First-principles data

Ti3S3Se2Te in P3m1 / HSE06+D3(BJ) (remark: doubtful: it includes the strain energy of another functional's geometry) / formation energy from the elements -1.18 eV/atom
AlZr4In5 in P4/mmm / PET-OMAD-S (machine-learned potential) / formation energy from the elements -0.26 eV/atom
Hf5Au3 in P4/mmm / r²SCAN / formation energy from the elements -0.44 eV/atom
zircon LuVO4 / MS-PBEl / formation energy from the elements -2.93 eV/atom
A15 Mo3Si in Pm-3n / MACE-MPA-0 (machine-learned potential) / formation energy from the elements -0.32 eV/atom; vs experimental value: formation enthalpy = -27.82 kcal/mol, or -0.3016 eV/atom (298 K)
RhCu3Al3 in R3m / r²SCAN / formation energy from the elements -0.26 eV/atom
TaSnSi4CGe5 in R3 / LDA (remark: doubtful: it includes the strain energy of another functional's geometry) / formation energy from the elements 0.41 eV/atom
Ag2HgSnS2Te2 in Aem2 / PBEsol / formation energy from the elements -0.14 eV/atom